Formula & Theory & Remark & Minimum energy thermochemically required for the reaction at 0 K [eV] \\
\hline
Br-atom loss on electron ionization of gaseous SiClBr (products: SiCl⁺ + Br + 2 e⁻) & CCSD(T)//ωB97X-D3(BJ) & not checked against measurements & 10.98 \\
gas-phase dissociative ionization e⁻ + ZnMeI → ZnMe + I⁺ + 2 e⁻ & ωB97M-V//ωB97X-D3(BJ) & not checked against measurements & 13.74 \\